substitutional B on the C site with added H near the SiO₂/4H-SiC{0001} interface, interface 1 (SiO₂ on the silicon face, (0001), of 4H-SiC), 1.3 Å into the 4H-SiC by TASK (remark: one site in one model; one charge is only metastable; includes a wider rearrangement of the stack; its depth differs with its charge; the same calculation in HSE06 missed its lab check) → +2/+1 trap level above the valence band edge of 4H-SiC -2.20 eV